Crystal & Symmetry & System & Method & Result \\
\hline
NbTi$_{2}$C$_{2}$N(110) slab & I4mm, tetragonal & 13.0 Å thick layer & DFT (r2SCAN) & surface energy 1.5 J/m2 \\
FeSrBa$_{2}$O$_{6}$ & I4/m, tetragonal & - & DFT (PBEsol) & volume 15 Å³/atom \\